At the r2SCAN level, Rb6OTe2 in P-3m1 (remark: doubtful) shows a hole mass (harmonic mean over directions) of 5.290 m_e.

At the AM05 level, Ag2Ga2S3Te in C2 (-1.5% biaxial strain in the (010) plane) shows an energy relative to the unstrained cell of 2.304 meV/atom and a mean in-plane stress, positive in tension of -1.021 GPa.

According to r2SCAN+D3(BJ), InAlSe3 in #12 (at p = 1.5 GPa) has a lowest optical phonon at the zone centre (negative if imaginary) of 41.85 cm⁻¹.

According to SOGGA, La2PtSe in #166 has a density of states within about 0.2 eV of the Fermi level of 0.638 states/eV per atom.

At the CAM-B3LYP+SOC level, HfThBr8 in #119 (in the HfThCl8 lattice) (remark: without LO-TO splitting) shows a highest zone-center phonon frequency of 279 cm⁻¹.

According to r2SCAN, RbAgZnSe2 in #67 has a volume of 28.0 Å³ per atom.

At the r2SCAN level, TiIrZnAl in F-43m (-3% uniaxial strain along [111], other dimensions held) shows an energy relative to the unstrained cell of 15.94 meV/atom and a uniaxial stress, positive in tension of -12.10 GPa.

According to HSE06, In2Ga5P3As4 in #160 (remark: doubtful: it includes the strain energy of another functional's geometry) has a formation energy of -0.42 eV per atom.

According to HSE06, LaAuPd2 in #160 has a volume of 21.6 Å³ per atom.

According to PBEsol, Sc3S4 in #139 has a volume of 19.0 Å³ per atom.

At the HSE06 level, NiPtF6 in #148 shows a lowest optical phonon at the zone centre (negative if imaginary) of 136.1 cm⁻¹.

At the PBEsol level, Sc8SiC5 in #82 shows a volume of 14.1 Å³ per atom.